First-principles data

Task: estimate the r²SCAN with HSE06 band edges result for substitutional chlorine on the oxygen site in La$_{2}$Si$_{2}$O$_{7}$ (lanthanum disilicate) in P1 (site 1a at 0.64 0.04 0.01) (remark: further charges may be stable).
Answer: unpaired electrons (charge +1) 0.00 and unpaired electrons (charge 0) 1

Task: estimate the r²SCAN+rVV10 with HSE06 band edges result for substitutional fluorine on the sulfur site in MgCd$_{3}$S$_{4}$ in P-43m.
Answer: unpaired electrons (charge +1) 0.00, unpaired electrons (charge 0) 1 and unpaired electrons (charge -1) 0.00